First-principles data

Task: estimate the SevenNet-l3i5 (machine-learned potential) result for SrCdOTe (P6_3mc).
Answer: shear modulus (Hill average) 18.80 GPa, Young's modulus (Hill average) 49.05 GPa, elastic constant C11 72.44 GPa, elastic constant C12 33.47 GPa, elastic constant C13 27.44 GPa and elastic constant C33 58.00 GPa

Task: estimate the HISS result for La2CuAuZn4SnGe (Amm2).
Answer: computed band gap 0.0 eV

Task: estimate the PET-OMat-S (machine-learned potential) result for Co2ZnSn (Fm-3m) (under biaxial strain of +0.8% in the (110) plane) (remark: without LO-TO splitting).
Answer: highest zone-center phonon frequency 218 cm-1

Q: What does LDA give for PbGe4Si (P3m1) (remark: doubtful: it includes the strain energy of another functional's geometry)?
A: The formation energy is 0.2 eV/atom.

Q: What does GGA-PBEsol give for GdTaSbO (P4/nmm)?
A: The volume is 19 Å³/atom.

Q: What does LDA give for γ-GeSe?
A: The lowest optical phonon at the zone centre (negative if imaginary) is 22.74 cm⁻¹.

Q: What does r²SCAN give for ordered AlP0.5As0.25Sb0.25 (P-4m2)?
A: The computed smallest direct gap is 1.239 eV.

Q: What does GGA-PBEsol give for TlKF2 (R-3m)?
A: The elastic constant C13 is 30.46 GPa, the elastic constant C33 is 55.48 GPa, the elastic constant C44 is 19.39 GPa, the Poisson's ratio (Hill average) is 0.324, the longitudinal speed of sound in a polycrystal is 3.062 km/s and the transverse speed of sound in a polycrystal is 1.564 km/s.

Task: estimate the GGA-PBEsol result for Rb2LuScS4 (P2/m).
Answer: bulk modulus 50 GPa

Q: What does GGA-PBEsol give for HfV2Rh9 (P-3m1) (under biaxial strain of -0.8% in the (0001) plane)?
A: The computed band gap is 0.0 eV.

Q: What does LDA give for LaCu2Au (P4/mmm) (with the lattice vectors of LaPd2Au)?
A: The density of states within about 0.2 eV of the Fermi level is 0.620 states/eV per atom and the mean Fermi velocity is 4.586 10⁵ m/s.

Q: What does MACE-MPA-0 (machine-learned potential) give for Sc3NbO (Pm-3m)?
A: The formation energy is -1.2 eV/atom.

Task: estimate the PBE0 result for ordered Mg0.75Zn0.25O (P3m1) (under biaxial strain of +1.5% in the (0001) plane).
Answer: computed smallest direct gap 4.520 eV

Q: What does r²SCAN give for TiRu2 (P-6m2)?
A: The resistivity times mean free path, ρλ (along c) is 17.07 10⁻¹⁶ Ω m².

Q: What does AM05 give for ordered HfGe0.25Sn0.75 (P-43m) (remark: doubtful: it includes the strain energy of another functional's geometry)?
A: The formation energy is 0.8 eV/atom.

Task: estimate the r2SCAN+SOC result for Ti5NbAl2C4 (P3m1).
Answer: volume 13 Å³/atom